DFT results

orthorhombic AgCdO<sub>4</sub>V (Pnma) / DFT-r2SCAN / K/μ 3.32 / speed of longitudinal sound waves 4.97 km s⁻¹ / transverse sound velocity 2.30 km s⁻¹ / average elastic wave velocity v<sub>m</sub> 2.60 km s⁻¹ / Θ<sub>D</sub> 326 K / minimum lattice thermal conductivity κ<sub>min</sub> 0.95 W/m·K
Cu5Ge (C2/m) / DFT-r2SCAN (remark: metallic, and in good metals electrons carry most of the heat) / K/μ 3.37 / speed of longitudinal sound waves 4.85 km s⁻¹ / transverse sound velocity 2.24 km s⁻¹ / average elastic wave velocity v<sub>m</sub> 2.52 km s⁻¹ / Θ<sub>D</sub> 327 K / minimum lattice thermal conductivity κ<sub>min</sub> 0.99 W/m·K
orthorhombic Mo<sub>8</sub>NbTa<sub>3</sub> (Immm) / DFT-r2SCAN (remark: metallic, and in good metals electrons carry most of the heat) / K/μ 2.21 / speed of longitudinal sound waves 5.80 km s⁻¹ / transverse sound velocity 3.08 km s⁻¹ / average elastic wave velocity v<sub>m</sub> 3.44 km s⁻¹ / Θ<sub>D</sub> 404 K / minimum lattice thermal conductivity κ<sub>min</sub> 1.0 W/m·K
orthorhombic CMoNb (Fdd2) / DFT-r2SCAN (remark: metallic, and in good metals electrons carry most of the heat) / K/μ 1.91 / speed of longitudinal sound waves 7.39 km s⁻¹ / transverse sound velocity 4.10 km s⁻¹ / average elastic wave velocity v<sub>m</sub> 4.57 km s⁻¹ / Θ<sub>D</sub> 577 K / minimum lattice thermal conductivity κ<sub>min</sub> 1.6 W/m·K
SrMgCu10 (Pmmm) / DFT-r2SCAN (remark: metallic, and in good metals electrons carry most of the heat) / K/μ 2.42 / speed of longitudinal sound waves 4.78 km s⁻¹ / transverse sound velocity 2.47 km s⁻¹ / average elastic wave velocity v<sub>m</sub> 2.76 km s⁻¹ / Θ<sub>D</sub> 337 K / minimum lattice thermal conductivity κ<sub>min</sub> 0.91 W/m·K
tetragonal MgMnSn (P4/nmm) / DFT-r2SCAN (remark: metallic, and in good metals electrons carry most of the heat) / K/μ 1.82 / speed of longitudinal sound waves 4.24 km s⁻¹ / transverse sound velocity 2.39 km s⁻¹ / average elastic wave velocity v<sub>m</sub> 2.66 km s⁻¹ / Θ<sub>D</sub> 287 K / minimum lattice thermal conductivity κ<sub>min</sub> 0.66 W/m·K
B2 CdEr / DFT-r2SCAN (remark: metallic, and in good metals electrons carry most of the heat) / K/μ 2.06 / speed of longitudinal sound waves 3.41 km s⁻¹ / transverse sound velocity 1.85 km s⁻¹ / average elastic wave velocity v<sub>m</sub> 2.07 km s⁻¹ / Θ<sub>D</sub> 211 K / minimum lattice thermal conductivity κ<sub>min</sub> 0.46 W/m·K
orthorhombic CNZr<sub>4</sub> (Imma) / DFT-r2SCAN (remark: metallic, and in good metals electrons carry most of the heat) / K/μ 2.59 / speed of longitudinal sound waves 5.73 km s⁻¹ / transverse sound velocity 2.89 km s⁻¹ / average elastic wave velocity v<sub>m</sub> 3.24 km s⁻¹ / Θ<sub>D</sub> 377 K / minimum lattice thermal conductivity κ<sub>min</sub> 0.98 W/m·K